Computed values

Task: estimate the DFT-r2SCAN result for ZrPd6Au5 [Cmmm].
Answer: formation energy per atom -0.4 eV/atom

Task: estimate the r2SCAN+rVV10 result for Fr3Ca2I2Cl5 [I4/mmm].
Answer: formation energy per atom -2.4 eV/atom

Q: What does r2SCAN+U give for AgCu₂SiF₈ [P1̄]?
A: The formation energy per atom is -2.3 eV/atom.

Q: What does DFT-r2SCAN give for rubidium orthoborate (Rb₃BO₃) [P2₁/c]?
A: The formation energy per atom is -2.0 eV/atom.

Task: estimate the DFT-r2SCAN result for SrAsF₅ [Pbcm].
Answer: formation energy per atom -3.1 eV/atom

Task: estimate the r2SCAN+U result for the thallium iron neptunium oxide TlFeNpO₆ [P3̄1c].
Answer: formation energy per atom -1.9 eV/atom

Task: estimate the DFT-r2SCAN result for intermetallic VW₂Cr₃ [P4/mmm].
Answer: formation energy per atom 0.1 eV/atom

Q: What does DFT-r2SCAN give for intermetallic TaV₂Rh [Ama2]?
A: The formation energy per atom is -0.3 eV/atom.

Task: estimate the r2SCAN+rVV10 result for CaHgBr2 [R-3m].
Answer: formation energy per atom -1.6 eV/atom

Q: What does DFT-r2SCAN give for Mo₂GeC [P6₃/mmc]?
A: The formation energy per atom is -0.1 eV/atom.

Q: What does DFT-r2SCAN give for the potassium manganese selenide KMn₅Se₈ [C2/m]?
A: The formation energy per atom is -0.9 eV/atom.

Q: What does DFT-r2SCAN give for Sr4RhAg [C2/c]?
A: The formation energy per atom is -0.2 eV/atom.

Q: What does r2SCAN+U give for KNaCoO3 [C2/c]?
A: The formation energy per atom is -1.4 eV/atom.

Q: What does r2SCAN+U+rVV10 give for the magnesium manganese chromium oxide MgMn₄Cr₂O₁₂ [C2]?
A: The formation energy per atom is -2.0 eV/atom.

Q: What does DFT-r2SCAN give for Co2Rh4Pt3 [C2/m]?
A: The formation energy per atom is 0.0 eV/atom.

Q: What does r2SCAN+U give for La₃VO₅(OH)₃ [P2₁/m]?
A: The formation energy per atom is -2.8 eV/atom.

Task: estimate the r2SCAN+rVV10 result for C₁₆H₁₄F₃NO₃ [P1̄].
Answer: formation energy per atom -0.3 eV/atom

Q: What does r2SCAN+rVV10 give for intermetallic Ba₂NiCu₂ [R3̄m]?
A: The formation energy per atom is 0.0 eV/atom.

Q: What does DFT-r2SCAN give for intermetallic TaIr₂ [C2/m]?
A: The formation energy per atom is -0.7 eV/atom.

Q: What does DFT-r2SCAN give for intermetallic CrGa [R3̄m]?
A: The formation energy per atom is -0.1 eV/atom.

Q: What does DFT-r2SCAN give for the chromium manganese boride CrMn₆B₂ [Immm]?
A: The formation energy per atom is -0.1 eV/atom.

Q: What does DFT-r2SCAN give for intermetallic NiRhPdSn [I4̄m2]?
A: The formation energy per atom is -0.3 eV/atom.

Task: estimate the DFT-r2SCAN result for intermetallic MnCoCuZn [F4̄3m].
Answer: formation energy per atom -0.1 eV/atom

Task: estimate the DFT-r2SCAN result for the barium strontium neptunium nitride Ba₂SrNp₃N₈ [R3m].
Answer: formation energy per atom -1.2 eV/atom

Q: What does DFT-r2SCAN give for K₃La(AsO₄)₂ [P2₁]?
A: The formation energy per atom is -2.2 eV/atom.

Q: What does r2SCAN+rVV10 give for the thallium indium uranium sulfide Tl₂InUS₄ [P2/m]?
A: The formation energy per atom is -1.0 eV/atom.

Task: estimate the DFT-r2SCAN result for the barium titanium nitride BaTi₄N₆ [Cmcm].
Answer: formation energy per atom -1.5 eV/atom

Q: What does r2SCAN+rVV10 give for AgSeO3 [P-1]?
A: The formation energy per atom is -0.5 eV/atom.

Task: estimate the r2SCAN+rVV10 result for C₂₀H₁₆Cl₄ [P1̄].
Answer: formation energy per atom -0.1 eV/atom

Task: estimate the DFT-r2SCAN result for intermetallic Sr₃Mg₄Pd₄ [Immm].
Answer: formation energy per atom -0.5 eV/atom

Task: estimate the DFT-r2SCAN result for Nb4FeCo [I422].
Answer: formation energy per atom 0.0 eV/atom

Task: estimate the DFT-r2SCAN result for the barium palladium tin sulfide BaPd₂SnS₄ [I4̄2m].
Answer: formation energy per atom -0.9 eV/atom